We ran PBEsol+DMFT on Mo2BaO4 [#141] (at the lattice parameters of CaMo2O4) and found that its largest long-lived d-shell local moment in the paramagnetic state is 1.497 μ_B and its maximum equal-time d-shell moment is 2.083 μ_B.